DFT results

the reaction N2H4* → NH2NH* + H* on Ir(111) precovered with 2.5 Me-amd per nm², 1.61 nm² cell, Me-amd: N,N'-dimethylacetamidinate; harmonic transition-state theory on optB88-vdW//rev-vdW-DF2 (remark: the same calculation in rev-vdW-DF2 missed its lab check on clean surfaces' barriers); log10(kf/s⁻¹) at 200 °C: 5.7; log10(kf/s⁻¹) at 300 °C: 6.8; log10(kf/s⁻¹) at 400 °C: 7.7; log10(k_rev/s⁻¹) at 300 °C, per site at unit coverages: 5.8
reaction Rh(cod)(Cp)* → Rh(cyclo[CCHCHCHCH])(cod)* + H* on Rh(111) precovered with 7.6 O per nm², 1.57 nm² cell, cod: 1,5-cyclooctadiene; harmonic transition-state theory on optB88-vdW//rev-vdW-DF2 (remark: the same calculation in rev-vdW-DF2 missed its lab check on clean surfaces' barriers; the layer rearranges into a higher form than its reference, and a lower one may exist; the layer has a lower arrangement that the search missed; the search may have missed a lower arrangement of the layer; may be too fast, as any rise to the separated fragments isn't counted); log10(kf/s⁻¹) at 200 °C: 7.7; log10(kf/s⁻¹) at 300 °C: 8.6; log10(kf/s⁻¹) at 400 °C: 9.3
the reaction Ru(CH2CHCH2)2(cod)* → Ru(CH2CHCH2)(CH2CCH2)(cod)* + H* on Ru(0001) precovered with 7.5 CO per nm², 1.59 nm² cell, cod: 1,5-cyclooctadiene; harmonic transition-state theory on rev-vdW-DF2 (remark: this method missed its lab check on clean surfaces' barriers; may be too fast, as any rise to the separated fragments isn't counted); log10(kf/s⁻¹) at 200 °C: 9.1; log10(kf/s⁻¹) at 300 °C: 9.8; log10(kf/s⁻¹) at 400 °C: 10.3
the reaction H2O* + Br* → HBr* + OH* on Mo(321) precovered with 6.3 Br per nm², 1.11 nm² cell; harmonic transition-state theory on r²SCAN+rVV10//rev-vdW-DF2 (remark: the same calculation in rev-vdW-DF2 missed its lab check on clean surfaces' barriers; the saddle has no imaginary mode on a rigid slab; the saddle is mainly another motion than the bond's breaking); 200 °C forward rate constant per site at unit coverages, log10(k/s⁻¹): 3.6; 300 °C forward rate constant per site at unit coverages, log10(k/s⁻¹): 5.1; 400 °C forward rate constant per site at unit coverages, log10(k/s⁻¹): 6.2; log10(k_rev/s⁻¹) at 300 °C, per site at unit coverages: 9.5